Calculations on Y3H4Cl2 (P-3m1) with r2SCAN+rVV10 yield a calculated band gap Eg of an isolated single layer of 0.00 eV.

With r2SCAN+D4, we obtain for 2H-tungsten(IV) sulfide a calculated band gap Eg of an isolated single layer of 1.96 eV.